Calculated properties

PET-OMat-S (machine-learned potential) gives orthorhombic Sc₂NiBi (Amm2) a Hill-averaged shear modulus GH of 38.00 GPa, a Hill-averaged Young's modulus of 98.19 GPa, a Poisson's ratio (Hill) of 0.292, a longitudinal sound velocity vl (polycrystalline) of 4.314 km s⁻¹, a polycrystalline shear wave velocity of 2.338 km s⁻¹ and a θD^el of 280.0 K.
GFN1-xTB (tight binding) predicts that rhombohedral Zr₃S₂Se₄ (R3) (remark: doubtful: it relaxed to a cell whose proportions differ from the given one's by over 8%) has a Hill-averaged shear modulus GH of 16.00 GPa, a Hill-averaged Young's modulus of 42.50 GPa, an elastic stiffness c11 of 89.83 GPa, an elastic stiffness c12 of 27.78 GPa and an elastic stiffness c13 of 23.25 GPa.
DFT-PBEsol predicts that tetragonal In₂BiSb (P-4m2) has a Hill-averaged shear modulus GH of 16.78 GPa, a Hill-averaged Young's modulus of 44.01 GPa, a highest Γ-point phonon frequency of the simulation cell of 164.7 cm⁻¹, a mixing energy relative to InSb and InBi in the F-43m structure of 4.777 meV atom⁻¹, a Poisson's ratio (Hill) of 0.311 and a longitudinal sound velocity vl (polycrystalline) of 3.090 km s⁻¹.
SevenNet-l3i5 (machine-learned potential) gives rhombohedral HfV₂C₂ (R-3m) a Hill-averaged shear modulus GH of 101.2 GPa, a Hill-averaged Young's modulus of 253.7 GPa, an elastic stiffness c11 of 388.5 GPa, an elastic stiffness c12 of 133.4 GPa, an elastic stiffness c13 of 86.92 GPa and an elastic stiffness c33 of 224.5 GPa.